DFT results

LuV₂₁Te₂₂Se₁₇S₃ in Cm | r2SCAN meta-GGA (remark: the magnetic order is undecided) | net magnetic moment μ 0.5 Bohr magnetons per atom
Sr₃MgCdSb₂Te₂ in R3m | r²SCAN+rVV10 | net magnetic moment μ 0.0 Bohr magnetons per atom
Cu₁₇Au₅Bi₂ in I4/mmm | r2SCAN meta-GGA | net magnetic moment μ 0.0 Bohr magnetons per atom
Na3SbO3 in I-43m | r2SCAN meta-GGA | net magnetic moment μ 0.0 Bohr magnetons per atom
Mg₃Mn₂(CN₂)₅ in C2/m | r²SCAN+rVV10 | net magnetic moment μ 0.0 Bohr magnetons per atom
LiMg₁₁Zn₄Te₁₆ in I4̄2m | r2SCAN meta-GGA | net magnetic moment μ 0.0 Bohr magnetons per atom
In₃Ga₄O₉(AsO₄) in R3̄ | r²SCAN+rVV10 | net magnetic moment μ 0.0 Bohr magnetons per atom
ZrNb₇In₂₀ in Pmm2 | r2SCAN meta-GGA | net magnetic moment μ 0.0 Bohr magnetons per atom
MoIrSi in Pnma | r2SCAN meta-GGA | net magnetic moment μ 0.0 Bohr magnetons per atom
LiHo₃Se₄ in I4/mmm | r2SCAN meta-GGA (remark: 4f moments left out) | net magnetic moment μ 0.0 Bohr magnetons per atom
KBaSrYTi₄O₁₂ in P2/c | HSE06 hybrid DFT | net magnetic moment μ 0.0 Bohr magnetons per atom
Mg₂Ni₂Ta₂O₉ in Pbcn | r²SCAN+U (remark: the magnetic order is undecided) | net magnetic moment μ 0.0 Bohr magnetons per atom